We ran DFT-HSE06 on a Co-on-Ti substitution in rutile TiO2 (space group P42/mnm, #136) (net spin 2 μB at charge +1 and 1 μB at charge 0) (remark: one charge is never the lowest (negative U); the same atoms are lower as another defect; depends on the cell's size; such values missed their lab check) and found that its effective phonon energy ħΩ in charge state +1, along the +1/0 configuration coordinate is 24 meV, its ΔE_rel at q = 0, initial geometry q = +1 is 1.17 eV, its Huang–Rhys factor for lattice relaxation after the charge-state change +1 → 0, evaluated in charge state 0 is 42, its effective phonon energy ħΩ in charge state 0, along the +1/0 configuration coordinate is 23 meV and its free-to-bound emission linewidth at 0 K (electron capture in charge state +1) is 0.45 eV.
We ran DD-r²SCAN on a complex of a B-on-Ga substitution and a Ca-on-Ga substitution in wurtzite GaN (net spin 2 μB at charge +1 and 1 μB at charge 0) (remark: the same atoms are lower as another defect; such values missed their lab check) and found that its effective phonon energy ħΩ in charge state +1, along the +1/0 configuration coordinate is 32 meV, its ΔE_rel at q = 0, initial geometry q = +1 is 0.68 eV, its Huang–Rhys factor for lattice relaxation after the charge-state change +1 → 0, evaluated in charge state 0 is 17, its effective phonon energy ħΩ in charge state 0, along the +1/0 configuration coordinate is 35 meV and its free-to-bound emission linewidth at 0 K (electron capture in charge state +1) is 0.42 eV.